Computed values

At the PBEsol in Quantum ESPRESSO on r²SCAN+rVV10 geometries level, a vacuum-separated HfO₂ (111) slab containing 5 cation planes and constructed from the nonpolar orthorhombic structure (space group Pbcn) (indexing cell: 4.9 × 5.7 × 5.2 Å, in-plane lattice: relaxed, reference area: as cut, surfaces: bare) (remark: not checked against measurements; the film left that phase as it relaxed, and what it became depends on the search) shows a surface excess energy per unit area relative to the parent crystal, averaged over both sides of 0.966 J m⁻².

According to ωB97M-V//ωB97X-D3(BJ), the gas-phase dissociation WOCl4(NHMe2)⁻ → WOCl4⁻ + HNMe2 (remark: not checked against measurements) has a ΔE of dissociation at 0 K of 0.76 eV.

At the PW6B95-D3(BJ)//ωB97X-D3(BJ) level, the abstraction TaI₅(g) + H(g) → TaI₄(g) + HI(g) (remark: the same calculation in ωB97M-V missed its lab check on transition metals' reaction enthalpies; strong spin-orbit coupling is left out) shows a ΔH of reaction at 298 K of -108.0 kJ mol⁻¹.

At the r²SCAN level, an O atom (bonded to 3 In and 1 Zn; 2.44 Å from the defect) at an O vacancy holding two H (charge 0; as two H on metals; the missing O was bonded to 1 In and 3 Zn; nearest metals Zn at 1.9 Å, Zn at 1.9 Å, In at 2.1 Å, Zn at 2.2 Å and In at 3.6 Å) in amorphous multicomponent oxide with In, Ga and Zn cations in a mole ratio of 5:1:6 (remark: such values missed their lab check; a learned potential made the glass) shows an electric quadrupole coupling constant C_Q of the O-17 nucleus of 2.96 MHz and an asymmetry parameter of the nuclear quadrupole interaction of 0.33.

At the RPBE//rev-vdW-DF2 level, the reaction CCHCHCHC(C)CHC* → CCHC(C)CHCHCC* + H* on Ru(0001) precovered with 3.9 O per nm² (1.02 nm² cell) (remark: not checked against measurements; the layer rearranges into a higher form than its reference, and a lower one may exist) shows a reaction energy at infinite separation of the adsorbed species of 1.04 eV.

According to transition-state theory on rev-vdW-DF2//r²SCAN+rVV10, the reaction MeSH → SMe* + H* (by S-H scission; MeSH = methanethiol) on bare Mo(110) (1.12 nm² cell, gas at 10 Pa) (remark: this method missed its lab check on sticking probabilities; with estimated vibrations) has a log10 of the site-normalised net rate (s⁻¹) at 150 °C, parallel reactions not considered of 4.6, a log10 of the site-normalised net rate (s⁻¹) at 250 °C, parallel reactions not considered of 4.5, a log10 of the site-normalised net rate (s⁻¹) at 350 °C, parallel reactions not considered of 4.5 and a log10 of the site-normalised net rate (s⁻¹) at 450 °C, parallel reactions not considered of 4.5.

According to r²SCAN+rVV10, tetragonal (P42/nmc) HfO2 with Cd on 9.38% of the cation sites and compensating vacancies on 4.69% of the O sites (stress-free, one quasi-random Hf29Cd3O61 cell) (remark: not checked against measurements; the tetragonal cell is distorted, and is tetragonal only on average) has a theoretical E_g (counting any defect levels) of 4.0 eV.

At the LDA level, a 4-layer stack of MoSi2N4 in AbBcBbA BcCaCcB AbBcBbA BcCaCcB stacking (stacking listed bottom to top, anions in uppercase) (remark: not checked against measurements) shows a vertical distance between the adjacent surface atomic planes of layers 1 and 2, counted from the bottom of 2.998 Å, a vertical distance between the adjacent surface atomic planes of layers 2 and 3, counted from the bottom of 2.995 Å and a vertical distance between the adjacent surface atomic planes of layers 3 and 4, counted from the bottom of 2.998 Å.

At the HSE06 level, W_In near the a-Al₂O₃/bixbyite In₂O₃(001) interface (located in bixbyite-type In₂O₃ at a distance of 3.7 Å from interface 1) (remark: one site in one model; shallow levels aren't counted) shows a stable charge state with the Fermi level at the valence band maximum of bixbyite In₂O₃ of 3 e and a stable defect charge at E_F − E_VBM = E_g in bixbyite In₂O₃ of 2 e.

At the TASK on r²SCAN geometries level, the intrinsic stacking fault (ISF) on (111) in boron phosphide (BP) (space group F4̄3m, No. 216) (image separation of 45 Å) (remark: not checked against measurements) shows a theoretical band gap of the perfect crystal of 1.479 eV.

At the optB88-vdW//rev-vdW-DF2 level, the reaction SiH2N(CH3)2* → N(CH3)2* + SiH2* on Si/Ti-terminated C54-TiSi2(131) (axes a < b < c) (remark: not checked against measurements) shows a reaction energy at infinite separation of the adsorbed species of 0.03 eV.

According to scalar-relativistic LDA, an isolated pair of neutral Lu and W atoms (lowest electronic state found, relative to the separate atoms) (remark: not checked against measurements) has an energy relative to the separated atoms at R = 0.9 Å of 428.3 eV and an energy relative to the separated atoms at R = 1 Å of 251.1 eV.

At the transition-state theory on CCSD(T)//PBE0-D3(BJ) level, the gas-phase reaction B(OEt)3 + H2O → B(OH)(OEt)2 + EtOH (remark: not checked against measurements; the barrier from the reactants' complex may be much higher) shows a common logarithm of the pseudo-unimolecular rate constant in s⁻¹ at 200 °C with the co-reactant at 100 Pa of -8.6, a common logarithm of the pseudo-unimolecular rate constant in s⁻¹ at 300 °C with the co-reactant at 100 Pa of -6.7 and a common logarithm of the pseudo-unimolecular rate constant in s⁻¹ at 400 °C with the co-reactant at 100 Pa of -5.4.

According to HSE06, wurtzite ZnO with 8.33% Li on the cation sublattice compensated by V_O on 4.17% of O sites (zero stress, one Zn₄₄Li₄O₄₆ special quasirandom structure (SQS), single-domain) (remark: not checked against measurements) has an elastic stiffness C11 of 179 GPa, an elastic stiffness C12 of 100 GPa, an elastic stiffness C13 of 87 GPa, an elastic stiffness C33 of 188 GPa and an elastic stiffness C44 of 37 GPa.

At the rev-vdW-DF2//r²SCAN+rVV10 level, the reaction N(surface) + 3 HCl(g) → 3 Cl(surface) + NH3(g) on initially bare GaN(101̄0) after substitution of 3.0 N per nm², each by 3 Cl (lateral cell area of 0.99 nm²) (remark: not checked against measurements; a rebuilt layer, which a real surface needn't reach) shows a mean energy of reaction for building up this coverage from zero of -3.49 eV and a coverage-averaged reaction energy, 2.0 nm⁻² → this coverage of -2.65 eV.

At the HSE06 level, a N–F defect pair (N(C)–Fᵢ) in 4H-silicon carbide (space group P6₃mc, No. 186) (4H polytype, charge +1, spin 1/2, on the quasi-cubic site of C, about Cs symmetry, nucleus: Si with 1 N at 1.79 Å and 3 C at 1.86 to 1.88 Å, 1.79 Å from the atom with the most spin, mean of 2 alike) (remark: this charge is never the stable one) shows an atomic spin population (Voronoi partitioning) of -0.001 electrons, a s-orbital spin population in the atom's PAW sphere of -0.002 electrons, a p-orbital spin population in the atom's PAW sphere of -0.008 electrons and a d-orbital spin population in the atom's PAW sphere of 0.007 electrons.

According to HISS, O at an interstitial site in amorphous In-Ga oxide (In:Ga = 1:5 at. ratio) (at a site where it rests at charge 0 as a peroxide ion, with O bonded to Ga at 1.88 Å, Ga at 1.96 Å, and O bonded to Ga at 1.87 Å) (remark: a learned potential made the glass; not checked against measurements, and a related check on crystals missed; a single hole may be bound too weakly; one site in one model) has a (0/−) acceptor level below the conduction band of 1.07 eV, a (−/2−) double acceptor level below the conduction band of 2.01 eV, a (0/−) acceptor level above the valence band of 2.71 eV and a (−/2−) double acceptor level above the valence band of 1.77 eV.

According to LAK on r²SCAN geometries, a Ga atom (bonded to 4 O; 2.78 Å from the defect) at interstitial H (charge -1; as H on metal; nearest metals In at 1.8 Å, In at 2.0 Å, Ga at 2.8 Å, In at 3.1 Å and Zn at 3.2 Å) in amorphous multicomponent oxide with In, Ga and Zn cations in a mole ratio of 2:2:1 (remark: such values missed their lab check; a learned potential made the glass; usually not the lowest form at this charge; the sign means little, as η is near 1) has a quadrupole interaction constant C_Q of the ⁷¹Ga nucleus of 8.5 MHz.

According to PBEsol ΔSCF on r²SCAN+rVV10 geometries, an N atom (in C4H14HfN3; bonded to 2 H and Hf; accepting an H bond from O) of the adsorbed product of the step O-Hf(C5H5)(NMe2)2* + NH3 → O-Hf(NH2)(NMe2)2* + CpH (earlier: HfCp(NMe2)3 binds at O-H and loses NMe2 as HNMe2) on α-cristobalite SiO2(101) with 4.9 single silanols per nm² (coverage 0.61 per nm²) (remark: not checked against measurements; the product may have lower forms) has a N 1s XPS peak shift in binding energy, referenced to N with 3 bonded H neighbours in NH₃ vapour of -2.06 eV.

At the HSE06 (partly with r²SCAN force constants) + T-matrix and Boltzmann transport level, As on Mg's site in MgO (space group Fm-3m) (charge +1, no free-carrier scattering, 1e20 defects/cm³) (remark: the same calculation in r2SCAN missed its lab check on dopants that give free carriers; the defect's scattering is probably a little low) shows a relative decrease in lattice thermal conductivity κ_L at 300 K of 19 % and an increase in inverse thermal conductivity at 300 K of 4.3 m K/kW.

According to transition-state theory on ωB97M-V//PBE0-D3(BJ), the gas-phase reaction AlEtCl2 → AlHCl2 + C2H4 (remark: not checked against measurements) has a log10 k∞ (s⁻¹) at 200 °C of -5.0, a log10 k∞ (s⁻¹) at 300 °C of -1.9 and a log10 k∞ (s⁻¹) at 400 °C of 0.3.

According to PBEsol + Landauer transport, Cl at the Σ5 (210)[001] symmetric tilt grain boundary of Rh (fcc) (replacing Rh, 3.1 solute atoms per nm²) (remark: the same calculation in r2SCAN missed its lab check on pure metals' clean boundaries) has a solute-induced increase in specific grain boundary resistance of 0.181 fΩ m², a specific resistance of 0.499 fΩ m², a R̄ of 53.9 % and an area-normalised Landauer conductance, G/A of 1.080 ×10¹⁵ S/m².

According to PBEsol on rescaled r²SCAN geometries, a freestanding 2.83-nm-thick (110)-oriented thin film of copper dialuminide (CuAl₂) (space group I4/mcm, No. 140) (27-atomic-layer slab, Al-terminated on both sides, unrelaxed spacing of 0.77 Å to the subsurface Cu layer) (remark: this method missed its lab check on elements' work functions) has a work function Φ of 4.38 eV.

According to PBEsol, interfacial Sn at coincident Cu(111)/Ru(0001) (areal solute density 1/0.72 nm⁻², commensurate 13:12 surface cells, θ = 16.1°, ε(Ru) = -2.7%, -2.7%) (remark: not checked against measurements; an idealized interface, with no sites tried inside the Ru) has a solute binding energy at the most stable site relative to a substitutional site in bulk Cu, negative if bound of -0.39 eV.

At the harmonic transition-state theory on optB88-vdW//rev-vdW-DF2 level, the reaction Si(CH3)(OC(CH3)(CHC(CH3)(O)))* → acac* + SiCH3* on Ni(111) (acac: acetylacetonate) (remark: the same calculation in rev-vdW-DF2 missed its lab check on barriers; the saddle has no imaginary mode on a rigid slab) shows a lg(k_fwd/s⁻¹) at 200 °C of 5.2, a lg(k_fwd/s⁻¹) at 300 °C of 6.5, a lg(k_fwd/s⁻¹) at 400 °C of 7.4 and a log10(k_rev/s⁻¹) at 300 °C, per site at unit coverages of 9.2.

According to r²SCAN+rVV10, Ni_2/h-BN monolayer (most stable flat-lying geometry) has a shortest Ni-Ni bond length in the cluster of 2.22 Å, a d_min(N_surf) of 2.00 Å, a cluster charge by Bader (QTAIM) partitioning of 0.17 e, a net spin magnetization of the cluster by Hirshfeld partitioning of 2.0 μB and an energy to detach the cluster from the support with its shape held frozen (positive if bound) of 1.15 eV.

At the ωB97X-D3(BJ) level, the gas-phase reaction Ru(cyclo[CHCHCHCHN])(EtCp) + Si(OH)(NH2)3 → Ru(OSi(NH2)3)(EtCp) + cyclo[CHCHCHCHNH] (second reactant: a molecular model of a silanol on nitride; surface modeled: silicon nitride) (remark: the new group bends back onto the metal, which a surface may not allow) shows a ΔS_rxn at 298 K and 1 bar of -4.1 J/(mol K) and a ZPE correction to ΔH_rxn of 2.2 kJ mol⁻¹.

According to r²SCAN+rVV10, a Si dangling bond (backed by three C) near the interface of nitrided SiO2 on the polar faces of 4H-SiC (0.7 Å into the 4H-SiC from interface 1, the Si face, (0001), of 4H-SiC against nitrided SiO2, total charge 0, reaction: Si• + H2 → Si-H + H) (remark: one path at one site in one model; the end was held apart, and is no minimum; the same calculation in HSE06 missed its lab check) has a reaction energy of 0.59 eV.

According to HSE06//r²SCAN+rVV10, the reaction OH(surface) + HBr(g) → Br(surface) + H2O(g) on hydroxylated bixbyite In₂O₃(111) (3.4 bridging OH nm⁻²) after exchange of 0.6 OH nm⁻² for Br (lateral cell area of 1.78 nm²) (remark: not checked against measurements) has a mean energy of reaction for building up this coverage from zero of -1.26 eV.

According to PBEsol + dilute-defect thermodynamics, scandium monosilicide (ScSi) (space group Cmcm, No. 63) (0.2 at% Si above stoichiometry) (remark: the same calculation in r2SCAN missed its lab check on diffusion in compounds) has an effective diffusion activation energy along [100] at 300 °C, Sc vacancy mechanism, sum of formation and migration energies of 3.20 eV, a total effective activation energy Q_a for diffusion parallel to the a axis by the Sc antisite/vacancy defect pair at 300 °C, sum of formation and migration terms of 12.47 eV, a total effective diffusion barrier (formation + migration) for Sc_i along [100] at 300 °C of 7.58 eV and a total effective diffusion barrier (formation + migration) for Si_i along [100] at 300 °C of 3.27 eV.

According to r²SCAN+rVV10, Al₀.₇₅Sc₀.₂₅N in the sodium chloride structure with Mg occupying 12.5% of the cation positions and 4.17% of the N positions left vacant to balance the charge (stress-free, Al₃₀Sc₁₂Mg₆N₄₆ SQS supercell, one configuration) (remark: not checked against measurements) has a unit-cell edge length a of 4.215 Å.

According to r²SCAN, F on O's site in amorphous In-Ga-Zn oxide (In:Ga:Zn = 3:1:2) (at an O site originally bonded to Zn at 1.94 Å, Ga at 1.95 Å, Zn at 2.06 Å, In at 2.24 Å, Fermi level at the conduction band minimum, against ½F2 and ½O2) (remark: a learned potential made the glass; not checked against measurements; one site in one model; may include the glass's own relaxation; in a larger cell the conduction band may take its electrons; includes a lasting rearrangement of the glass) has a ΔE_f (charge -1) of 2.42 eV.